DFT results

Formula, Space group, System, Functional, Remark, Result
the gas-phase dissociation Sb(OH)(OiPr)2 → Sb(OH)(OiPr) + OiPr, -, -, PBE0-D3(BJ)//ωB97X-D3(BJ), not checked against measurements, bond dissociation energy at 0 K 3.21 eV
IrAl, Pm-3m, "vacancy-mediated migration of niobium, occupying the Al lattice site, associated with a missing Al atom", optB86b-vdW on r2SCAN geometries, not checked against measurements; may not be converged with the cell's size, solute-vacancy binding energy (positive if they attract) 0.25 eV
the aqueous equilibrium [Mn(H2O)6]³⁺ + C2H4NO2⁻ ⇌ [Mn(C2H5NO2)(OH)(H2O)4]²⁺ + H2O, -, "ligand, in any protonation state: glycinate", PBE0-D3(BJ)/SMD//B3LYP-D4 with no outer waters, the same calculation in ωB97M-V/SMD missed its lab check; the method's mean absolute error on like measurements is 10.0 log units, log10 of the binding constant at 25 °C 31.2
HI on Cl-precovered Ir(111) (7.8 Cl/nm²), -, supercell area of 1.03 nm², optB88-vdW//rev-vdW-DF2, "the same calculation in rev-vdW-DF2 missed its lab check on clean surfaces; the layer rearranges into a higher form than its reference, and a lower one may exist; an adsorbed state may be short-lived; the search may have missed a lower arrangement of the layer", change in adsorption energy from the clean surface (positive if weaker) 0.28 eV
freestanding polar orthorhombic (Pmn2_1) HfO2 (011) slab with 5 cation layers, -, "indices for (a, b, c) = (3.4, 5.1, 3.8) Å, substitutional NH on O sites, 2 per 43 Å² on each side", r2SCAN+rVV10, not checked against measurements; it may have no barrier to the lower form; only metastable, change from the bulk in the spacing between cation layers 1 and 2 (counted from the polarization's positive face) -1.5 %; change from the bulk in the spacing between cation layers 2 and 3 (counted from the polarization's positive face) 0.0 %; change from the bulk in the spacing between cation layers 3 and 4 (counted from the polarization's positive face) -0.4 %; change from the bulk in the spacing between cation layers 4 and 5 (counted from the polarization's positive face) -1.8 %
single Cl atom inserted into amorphous Ir45Ta55, -, "in one cell, at the most stable site, with nearby atoms Ta 2.47, Ta 2.53, Ta 2.55, Ir 2.65, Ta 2.70 Å away, without zero-point energy", DFT (r2SCAN), "not checked against measurements; a most stable site has a host atom moved to another place, and a lower one may have been missed; a learned potential made the glass", "solution energy at the most stable site (per atom, from Cl2 gas) 0.93 eV"
α-cristobalite SiO2(101) with 4.9 single silanols per nm², -, "band of the antisymmetric N-C stretch of CH3 bonded to N (mixed with the rock of CH3 bonded to N; 3 modes per cell) at the reacting site after the step O-H* + Mo(NMe2)4 → O-Mo(NMe2)3* + HNMe2, 1.6 nm² cell", r2SCAN+rVV10, the product may have lower forms, mean length of the stretching bonds 1.458 Å; Cartesian force constant between the bond's two atoms (along the bond) 18.4 eV/Å²; share of the named motion in the band 67 %
amorphous GaZnO_x (Ga/Zn = 1/1), -, "Zn atom (bonded to 4 O; 3.28 Å from the defect) at an O vacancy holding one H (charge +1; as H on metal; the missing O was bonded to 2 Ga and 1 Zn; nearest metals Ga at 1.6 Å, Ga at 2.0 Å, Zn at 2.5 Å, Zn at 3.1 Å and Zn at 3.3 Å)", LAK on r2SCAN geometries, such values missed their lab check; a learned potential made the glass, quadrupole coupling C_Q of ⁶⁷Zn -18.3 MHz